DFT results

According to DFT-PBEsol, Na incorporated on the Ta sublattice (NaTa) (next to 4 N and 2 O) in TaNO (C2/m) (1 in 16) (remark: doubtful: the cell isn't fully relaxed) has a substitution energy of 6.66 eV. According to r2SCAN+rVV10, W substituting for In in In2Si2O7 (Fd-3m) (1 in 8) has a substitution energy of 2.58 eV. According to hybrid DFT (HSE06), W incorporated on the Pt sublattice (W(Pt)) in A15 V3Pt (Pm-3n) (1 in 8) has a substitution energy of 1.04 eV. According to DFT (LDA), Ga incorporated on the Si sublattice (GaSi) (site 3 of 3) in Si4GeSn3 (Pmm2) (1 in 16) (remark: doubtful: it includes the strain energy of another functional's geometry) has a substitution energy of -0.09 eV.